DFT results

Task: estimate the rev-vdW-DF2//r2SCAN+rVV10 result for octafluorocyclobutane adsorbed on amorphous HfO2 with 6.7 F per nm² (adsorbed without dissociation, 0.84/nm²) (remark: not checked against measurements; one small patch, and a learned potential made the glass; the surface is metastable, as it has a lower form).
Answer: adsorption energy (negative if bound) -0.46 eV

Q: What does DFT-PBEsol give for the band of the symmetric C-H stretch of CH3 bonded to Al (2 modes per cell) at the reacting site after the step O-SiMe3* + AlMe3 → O-AlMe2* + SiMe4 (earlier: SiMe3(NMe2) binds at O-H and loses NMe2 as HNMe2) on α-cristobalite SiO2(101) with 4.9 single silanols per nm² (1.6 nm² cell) (remark: not checked against measurements; the product may have lower forms)?
A: The infrared band strength per cell for out-of-plane polarisation is 1.4 km/mol.